initial complex formed between Zr(CH3O)Cl3 and CH3OH in the gas phase before protolytic cleavage to Zr(CH3O)2Cl2 and HCl, singlet / PBE0-D3(BJ)//ωB97X-D3(BJ) (remark: not checked against measurements) / ΔH_298 with respect to the isolated reactants: -73.7 kJ mol⁻¹
the aqueous oxidation of the Zn-Te bond of Zn(OH)(H2O)2-TeH (a cluster model of ZnTe) by Br2, 3 further explicit waters, etchant at 1 mol/L, multistep oxidation / ωB97M-V/C-PCM//B3LYP-D4 (remark: this method missed its lab check; no saddle was found, so a constrained structure stands in for it; in ωB97M-V/SMD it lies below a neighboring minimum, so is no barrier from that side; includes the metal's uptake of water; the metal may hold too few waters) / Gibbs free energy ΔG at 25 °C of the second transition state, in which the Br–Br bond breaks, referenced to infinitely separated reactants: -88.0 kJ mol⁻¹ / G(TS3, Te-Br forming) − G(separated reactants) at 25 °C: -123.2 kJ mol⁻¹
gaseous Y(OAc)3, name: tris(acetato)yttrium / binary-encounter-Bethe (BEB) theory on Hartree-Fock orbitals with an ωB97M-V threshold (remark: not checked against measurements) / peak electron-impact TICS: 23.7 Å² / E(σ_max) for electron-impact ionization: 92 eV
Ni2Al3 [No. 164], Al vacancy (V_Al) diffusion, self-diffusion / r²SCAN / relaxation volume Ω_rel of the lowest-energy state: -4.8 Å³ / transition-state relaxation volume: -2.3 Å³
SnSSe(S-Sn-Se)/ZrS2, halfway between AbC AbC and AbC BcA, SnSSe on top and its atoms listed from the bottom, sites lettered from the bottom, anions in capitals, strained to a common lattice / r²SCAN+rVV10 (remark: not checked against measurements) / total energy relative to the AbC AbC-stacked bilayer: 21.30 meV per unit cell / interlayer spacing d (between the facing atomic planes): 3.154 Å / electrostatic potential difference (vacuum above minus vacuum below): 297.9 mV
cubic ZnS (F-43m) with Cl on 3.12% of the S sites (8.0×10²⁰ cm⁻³), periodic array of neutral dopants, at the undoped r2SCAN lattice, no spin-orbit coupling / TASK on r²SCAN geometries (remark: the same calculation in HSE06 missed its lab check; the sampled k-points may miss some valleys) / absorption-edge upshift ΔE (undoped host + jellium, same electron concentration n): 0.941 eV / m*e,opt of the undoped host at matched carrier density with jellium compensation: 0.483 mₑ / unscreened plasma frequency of the undoped host with the same number of electrons in a jellium background: 1.51 eV
TaN [P-6m2], interstitial Br, Br takes a site of N and pushes that atom out, under 1 bar each of HBr and H2, if no compound forms / RPBE on rescaled r²SCAN geometries (remark: not checked against measurements; the small cell strains the interstitial, raising its energy) / log10 of the equilibrium concentration of dissolved Br in atoms per host atom at 100 °C: -168.6 / log10 of the equilibrium concentration of dissolved Br in atoms per host atom at 400 °C: -95.9 / log10 of the equilibrium concentration of dissolved Br in atoms per host atom at 800 °C: -62.1
release of one mole of PtCCl2O gas from 1/2 mol of crystalline Pt2(CO)2Cl4, molecular crystal, space group P42/m, 2 formula units per primitive cell / r²SCAN-D4//rev-vdW-DF2 (remark: the same calculation in rev-vdW-DF2 missed its lab check on differences between like compounds) / static-lattice sublimation energy: 161.8 kJ mol⁻¹ / molar sublimation enthalpy Δ_subH_m(298 K): 156.3 kJ mol⁻¹
β-Si3N4(0001), surface coverage 6.0 NH2 nm⁻² and 6.0 NH nm⁻², reaction Cr(CO)6 → Cr(CO)5* + CO (neutral ligand's displacement), 1.50 nm² cell / HSE06-D3(BJ)//r²SCAN+rVV10 (remark: not checked against measurements) / adsorption energy before reaction (negative if bound): -0.48 eV / E(separated products) − E(separated reactants): 0.19 eV / reaction energy from separated reactants to adsorbed products, before desorption: 0.12 eV / energy required to desorb the gaseous product: 0.07 eV
GaP, Cd–Cd complex (Cd_Ga–Cd_Ga), charge -1, spin 1/2, about C2v symmetry, nucleus: Ga with 4 P at 2.30 to 2.37 Å, 2.3 Å from the atom with the most spin, mean of 2 alike / DD-PBE0 on HSE06 geometries / net unpaired spin inside the atomic Voronoi polyhedron: 0.001 electrons
non-crystalline In–Ga–Zn oxide with [In]:[Ga]:[Zn] = 3:2:1, O atom (bonded to 3 In and 1 Ga; 3.00 Å from the defect) at an O vacancy holding one H (charge +1; as H on metal; the missing O was bonded to 1 In, 2 Ga and 1 Zn; nearest metals Ga at 1.9 Å, In at 2.4 Å, Zn at 2.5 Å, Ga at 2.6 Å and Ga at 3.5 Å) / r²SCAN (remark: such values missed their lab check; a learned potential made the glass) / electric quadrupole coupling constant C_Q of the O-17 nucleus: 2.64 MHz / electric field gradient asymmetry parameter: 0.70
ZrS2 [No. 164], 1T polytype, in shear on (0001) along [1-100], other stresses relaxed / r²SCAN+rVV10 (remark: the indices depend on the axes' setting, which may be turned 180° about c from the usual one) / energy increase ΔE relative to the unsheared crystal at 1.4% shear strain: 0.1 meV atom⁻¹ / energy increase ΔE relative to the unsheared crystal at 3.5% shear strain: 0.8 meV atom⁻¹ / energy increase ΔE relative to the unsheared crystal at 7% shear strain: 2.6 meV atom⁻¹ / energy increase ΔE relative to the unsheared crystal at 8.8% shear strain: 3.7 meV atom⁻¹ / energy increase ΔE relative to the unsheared crystal at 10.5% shear strain: 4.8 meV atom⁻¹ / energy increase ΔE relative to the unsheared crystal at 14% shear strain: 6.7 meV atom⁻¹